Task: estimate the SOGGA result for a La<sub>2</sub>Ta<sub>2</sub>O<sub>5</sub>Se<sub>2</sub>(101) slab (I4/mmm) (12.0 Å film).
Answer: density of states within about 0.2 eV of the Fermi level 0.382 states/eV per atom

Q: What does HISS give for a Pd<sub>2</sub>GeSi(110) slab (P4mm) (4.8 Å film)?
A: The density of states within about 0.2 eV of the Fermi level is 0.118 states/eV per atom.

Q: What does HISS+SOC give for the (100) surface of VHfTaC3 (I4mm) (7.8 Å film)?
A: The density of states within about 0.2 eV of the Fermi level is 0.223 states/eV per atom.

Task: estimate the HSE06 result for a film, in (110) orientation, of Cu<sub>4</sub>Al (about 12 Å thick ({210} on the underlying cubic axes), with Pt for the outermost Cu).
Answer: density of states within about 0.2 eV of the Fermi level 0.246 states/eV per atom